Simulation summary

Compound & Space group & expt. & Theory & Result \\
\hline
thortveitite-type Lu$_{2}$Si$_{2}$O$_{7}$ & - & density = 6.23 g/cm³ (thortveitite type, monoclinic) & r²SCAN & density ρ 6.20 g cm⁻³; ΔE vs. competing phases -20 meV per atom; cohesive energy 6.89 eV/atom \\
CuRhO$_{3}$ & P$\bar{1}$ & - & r²SCAN+U+rVV10 & density ρ 6.85 g cm⁻³; ΔE vs. competing phases 120 meV per atom \\
MgAl2Se4 & R-3m & - & r²SCAN+rVV10 & density ρ 3.91 g cm⁻³; cohesive energy 4.00 eV/atom \\
CrRuTcO$_{6}$ & R3 & - & r²SCAN+U & density ρ 5.75 g cm⁻³; ΔE vs. competing phases 126 meV per atom \\